Computed values

Calculations on CoGa2O4 (Fd-3m) (temperature: 300) with Boltzmann equation in r²SCAN+U (remark: without scattering by spins) yield an isotropically averaged lattice contribution to the thermal conductivity at room temperature (DFT+U, r2SCAN functional) of 24.2 W/m·K, a r2SCAN+U BTE phonon thermal conductivity κ_ph in the direction of poorest heat conduction at room temperature of 24.18 W/m·K and a lattice thermal conductivity anisotropy κ_max/κ_min at room temperature (r2SCAN+U, BTE) of 1.00. In experiments on it, the thermal conductivity is 13.4 W/(m K) (spinel, single crystal, 298 K).
Calculations on NiTiTeO6 (P42nm, #102) (temperature: 300) with Boltzmann equation in r²SCAN+U (remark: without scattering by spins) yield an isotropically averaged lattice contribution to the thermal conductivity at room temperature (DFT+U, r2SCAN functional) of 15.7 W/m·K, a r2SCAN+U BTE phonon thermal conductivity κ_ph in the direction of poorest heat conduction at room temperature of 15.59 W/m·K and a lattice thermal conductivity anisotropy κ_max/κ_min at room temperature (r2SCAN+U, BTE) of 1.01.
With Boltzmann equation in r²SCAN+U, we obtain for lanthanum molybdenum oxide (LaMoO3) (Pnma, #62) (temperature: 300) (remark: without scattering by spins) an isotropically averaged lattice contribution to the thermal conductivity at room temperature (DFT+U, r2SCAN functional) of 5.20 W/m·K, a r2SCAN+U BTE phonon thermal conductivity κ_ph in the direction of poorest heat conduction at room temperature of 5.01 W/m·K and a lattice thermal conductivity anisotropy κ_max/κ_min at room temperature (r2SCAN+U, BTE) of 1.07.
With Boltzmann equation in r²SCAN+U, we obtain for lithium nickel titanium oxide (LiNiTiO4) (Imma, #74) (temperature: 300) (remark: without scattering by spins) an isotropically averaged lattice contribution to the thermal conductivity at room temperature (DFT+U, r2SCAN functional) of 6.92 W/m·K, a r2SCAN+U BTE phonon thermal conductivity κ_ph in the direction of poorest heat conduction at room temperature of 4.25 W/m·K and a lattice thermal conductivity anisotropy κ_max/κ_min at room temperature (r2SCAN+U, BTE) of 2.31.